DFT results

According to r2SCAN, an O atom (bonded to 2 Ga and 1 Zn; 2.30 Å from the defect) at an O vacancy holding one H (charge +1; as H on metal; the missing O was bonded to 2 Ga and 1 Zn; nearest metals Ga at 1.7 Å, Zn at 1.8 Å, Ga at 2.1 Å, Zn at 3.6 Å and In at 3.6 Å) in amorphous InGaZnO₄ cooled from the melt at 3 K/ps (remark: such values missed their lab check; a learned potential made the glass; includes a lasting rearrangement of the glass; the sign means little, as η is near 1) has an electric quadrupole coupling constant C_Q of the O-17 nucleus of 6.14 MHz and an EFG asymmetry parameter η of 0.91.